DFT results

## Cd₄CI₄ (I4/mmm)
WC results
remark: doubtful
mean density of states in a window of roughly ±0.2 eV centred on EF: 0.138 states/eV per atom

## Sr₂NbTiO₆ (P4/mmm)
DFT (PBE) results
mean density of states in a window of roughly ±0.2 eV centred on EF: 0.186 states/eV per atom

## MgZn₂O₃ (P3m1), at 12 GPa
DFT (PBEsol) results
volume change: -7.184 %

## Na₂ClF (P4/mmm)
r²SCANh results
calculated minimum direct band gap: 6.800 eV

## Ga₅AlP₆ (C222), -1.2% biaxial strain in the (001) plane
GLLB-SC results
directionally averaged hole effective mass (harmonic mean): 0.277 mₑ

## Fe₂CoNi (P4/mmm), -0.5% biaxial strain in the (001) plane
DFT-LDA results
magnetic moment per atom: 1.94 μB per atom

## Ga₂AlAs₃ (I-4m2), +3% biaxial strain in the (001) plane
GFN1-xTB (tight binding) results
strain energy: 9.208 meV per atom
mean biaxial stress (tension positive): 2.018 GPa

## TeMoSe₆ (Pmm2)
PET-MAD-S 1.6 (machine-learned potential) results
lowest zone-center optical phonon frequency (negative if imaginary): -101.1 cm^-1